1. Rb₂CoCl₄ [Pnma], (001) surface plane, Rb-terminated, with 2 Cl beneath, from the bulk band edges: HSE06 hybrid DFT conduction band minimum below the vacuum level 2.07 eV
2. MgZnS₂ [Pmc2₁], (100) surface plane, MgS-terminated, with ZnS beneath, from the bulk band edges: HSE06 hybrid DFT conduction band minimum below the vacuum level 2.73 eV
3. ScSiSe₃ [R-3], hole self-trapping: r²SCAN+rVV10 polaron self-trapping energy 0.15 eV, energy level above the valence band maximum 0.47 eV, strain energy of the distorted lattice 0.32 eV
4. Cd₇ZnTe₈ [F-43m], Te vacancy, 16e site at (0.38, 0.38, 0.38), most favorable growth conditions for the defect: r²SCAN+rVV10 with HSE06 band edges (remark: further charges may be stable) formation energy in the +2 charge state with the Fermi level at the valence band maximum 0.30 eV, formation energy in the +1 charge state with the Fermi level at the valence band maximum 1.50 eV, formation energy in the 0 charge state with the Fermi level at the valence band maximum 1.77 eV
5. 8H-ZnS, Zn antisite on the S site, 2b site at fractional coordinates 1/3, 2/3, 0.22, optimal growth conditions for forming this defect: r²SCAN with HSE06 band edges formation energy in the +2 charge state with the Fermi level at the valence band maximum -0.55 eV, formation energy in the +1 charge state with the Fermi level at the valence band maximum 1.15 eV, formation energy in the 0 charge state with the Fermi level at the valence band maximum 3.07 eV, formation energy in the -1 charge state with the Fermi level at the valence band maximum 5.90 eV, formation energy in the -2 charge state with the Fermi level at the valence band maximum 9.31 eV
6. chalcopyrite CdSnP2 [I-42d], Sm on Cd's site: HSE06 hybrid DFT (remark: further charges may be stable; 4f levels left out) transition level ε(0/+) measured from the VBM 1.20 eV, transition level ε(0/+) measured down from the CBM 0.00 eV
7. orthorhombic BaSi₂, (010) surface plane, Si-terminated, with Ba₂Si₂ beneath, from the bulk band edges: r2SCAN meta-GGA valence band maximum below the vacuum level 3.96 eV
8. Sr2YAlTe5 [Cmc21], Sr on Y's site, in the growth that favours it most: r²SCAN+rVV10 with HSE06 band edges (remark: further charges may be stable) formation energy in the +1 charge state with the Fermi level at the valence band maximum 1.75 eV, formation energy in the 0 charge state with the Fermi level at the valence band maximum 1.21 eV, formation energy in the -1 charge state with the Fermi level at the valence band maximum 1.39 eV
9. Y₂CoB₁₀ [Pbam], (010) surface plane, B-terminated, with B and Y beneath: r2SCAN meta-GGA γ_surf 2.82 J/m^2
10. C [Fd-3m], C self-interstitial: HSE06 hybrid DFT transition level ε(0/+) measured from the VBM 1.69 eV, transition level ε(0/+) measured down from the CBM 3.61 eV, transition level ε(−/0) measured from the VBM 3.53 eV, transition level ε(−/0) measured down from the CBM 1.77 eV
11. SiAsSe₃ [R-3]: r²SCAN+rVV10 calculated band gap 1.37 eV
12. Mg₂Ga₂Se₅ [P-3m1], (0001) surface plane, Se-terminated, with Ga beneath, from the bulk band edges: HSE06 hybrid DFT conduction band minimum below the vacuum level 4.15 eV
13. NaCdVO₄ [Cmcm], (100) surface plane, O-terminated, with NaCdVO₂ beneath, from the bulk band edges: r2SCAN meta-GGA valence band maximum below the vacuum level 6.83 eV
14. fluorite-type CoSi₂ [Fm-3m], (110) surface plane, CoSi₂-terminated, with CoSi₂ beneath: r2SCAN meta-GGA work function 4.97 eV [lab value: CoSi2 (Fm-3m): work function 4.55 eV (polycrystal)]
15. UAsTe [I4/mmm], (001) surface, ending in Te over U: r2SCAN meta-GGA perpendicular relaxation of the outermost tellurium atoms away from the slab's central plane -0.03 Å
16. ZrW2O8 [P-3m1]: HSE06 hybrid DFT calculated Eg (1L) 5.16 eV